Calculated properties

| Compound | Symmetry | System | Functional | HSE06 adsorption energy of N<sub>2</sub> [eV] |
|---|---|---|---|---|
| monoclinic sodium tetrachlorobismuthate (010) | P2/c | slab: large | the study of adsorption in HSE06 (starting from r²SCAN's structures) | -0.11 |